Calculated properties

N2H4 on the (110) surface of molybdenum precovered with 7.1 CO species per nm², 1.12 nm² surface supercell by RPBE//rev-vdW-DF2 (remark: the same calculation in rev-vdW-DF2 missed its lab check on clean surfaces) -> adsorption energy ΔE_ads (exothermic negative) -1.11 eV, adsorption energy relative to that on the clean surface (positive = destabilized) -0.20 eV
CH3OH on the (0001) surface of ruthenium precovered with 5.9 CO species per nm², 1.02 nm² surface supercell by rev-vdW-DF2 (remark: this method missed its lab check on clean surfaces) -> adsorption energy ΔE_ads (exothermic negative) -1.06 eV, adsorption energy relative to that on the clean surface (positive = destabilized) -0.30 eV
Rh(C2H4)2(acetylacetonate) adsorbed on the Rh(111) surface pre-covered by 10.2 H atoms per nm², 1.57 nm² cell, acac: acetylacetonate by r²SCAN+rVV10//rev-vdW-DF2 (remark: the same calculation in rev-vdW-DF2 missed its lab check on clean surfaces; the slab's lower magnetic state isn't used) -> adsorption energy ΔE_ads (exothermic negative) -2.75 eV
NiCp(NO) adsorbed on Al/Ni-terminated NiAl(110) precovered with 12.8 Al per nm², 0.94 nm² surface supercell by RPBE//rev-vdW-DF2 (remark: the same calculation in rev-vdW-DF2 missed its lab check on clean surfaces; the surface itself rearranges) -> adsorption energy ΔE_ads (exothermic negative) -1.77 eV
ZrCl4 adsorbed on α-quartz SiO2(0001) with 9.7 F per nm², coverage 0.70 per nm², intact by ωB97M-V//r²SCAN+rVV10 (remark: not checked against measurements) -> adsorbate binding energy E_b (more negative = stronger binding) -0.49 eV
NH3 adsorbed on Ir(111) precovered with 9.7 O per nm², 1.03 nm² cell by optB88-vdW//rev-vdW-DF2 (remark: the same calculation in rev-vdW-DF2 missed its lab check on clean surfaces; the layer rearranges into a higher form than its reference, and a lower one may exist; the search may have missed a lower arrangement of the layer) -> adsorption energy ΔE_ads (exothermic negative) -1.17 eV, adsorption energy relative to that on the clean surface (positive = destabilized) 0.10 eV